Computed values

Crystal & Symmetry & System & expt. & Functional & Remark & Result \\
\hline
T′-Pr2CuO4 & - & - & - & r2SCAN+U+rVV10 & - & shear modulus 69 GPa; Young's modulus 180 GPa \\
vanadium nickel germanide (V5Ni2Ge) & #25 & - & - & r2SCAN & - & volume 12.5 Å³/atom \\
trigonal Ge2Sb2Te5 & - & - & formation enthalpy = -96.16 kJ/mol, or -0.1107 eV/atom (layered tetradymite-like, 298 K, silver-saturated, extrapolated from 455-505 K, EMF of galvanic cells) & r2SCAN+rVV10 & - & energy of formation -0.08 eV/atom \\
NaCa3AlAs2Se2 & #14 & neutral Se vacancy (V_Se) & - & r2SCAN+rVV10 & - & change of the net moment by a vacancy 0.00 μB \\
LaRh2P2 & P4/nmm & (103) surface & - & r2SCAN & - & work function 3.65 eV \\
Ca4Ta2O9 & P3c1 & - & - & r2SCAN & - & energy of formation -3.32 eV/atom \\
zirconium lead carbide (Zr6Pb4C3) & #166 & - & - & r2SCAN & - & net moment 0.00 μB/atom \\
NiTi9O15 & P-1 & - & - & r2SCAN & the magnetic order is undecided & largest atomic moment 1.52 μB; magnetisation 0.00 T; size of the spin polarisation at Fermi level 0.00 %; lead of parallel spins over the best other order -2 meV per magnetic atom \\
ordered PtBr0.5Cl1.5 & #36 & - & - & HSE06 & - & net moment 0.00 μB/atom \\
barium calcium zinc oxide (Ba7Ca8ZnO16) & #4 & - & - & r2SCAN0 & - & calculated band gap 5.14 eV \\
Pd3Ga7 & Im-3m & - & - & r2SCAN & - & calculated band gap 0.00 eV \\
Ba & Im-3m & (110) surface & - & r2SCAN+rVV10 & - & surface energy 0.41 J/m2 \\
tungsten nickel boride (WNiB) & #62 & (001) slab, non-spin-polarized & - & r2SCAN & - & work function 4.96 eV \\
indium tungsten oxide (In2W2O7) & #55 & - & - & r2SCAN & - & net moment 0.00 μB/atom \\
EuCu11SiO4(PO4)3 & #8 & - & - & r2SCANh & - & density 5.14 g/cm³; energy above competing phases 159 meV/atom \\
nickel platinum boride (Ni8Pt8B) & #139 & - & - & r2SCAN & - & shear modulus 86 GPa; Young's modulus 230 GPa \\
tantalum vanadium carbide (TaVC) & #156 & isolated Cu solute atom & - & r2SCAN & - & heat of solution of Cu 2.24 eV; heat of solution of Cu at saturation 2.24 eV; change of volume by one atom of Cu -3.6 Å³; excess of the heat at saturation over that from the element 0.00 eV \\
cesium cobalt germanide (CsCo3Ge4) & #166 & - & - & r2SCAN+rVV10 & the magnetic order is undecided & net moment 0.06 μB/atom \\
Li2Ag8Be5Ge4SiS20 & C2 & - & - & HSE06 & - & calculated band gap with spin-orbit coupling 2.96 eV; density 4.02 g/cm³; energy above competing phases 0 meV/atom \\
La2Pt2O7 & Fd-3m & - & - & HSE06 & - & calculated least direct gap 2.93 eV; calculated band gap with spin-orbit coupling 2.45 eV \\
Ba3Cu2Se2F4 & #139 & - & - & HSE06 & - & volume 20.5 Å³/atom \\
VRe4C3 & P-6m2 & - & - & r2SCAN & - & shear modulus 244 GPa; Young's modulus 605 GPa \\
calcium tantalum oxide (Ca8Ta16O31) & #6 & (001) slab & - & r2SCAN & - & surface energy 1.28 J/m2 \\
CsHf2O3N & #44 & - & - & r2SCAN & - & density 8.14 g/cm³; cohesive energy 6.66 eV/atom \\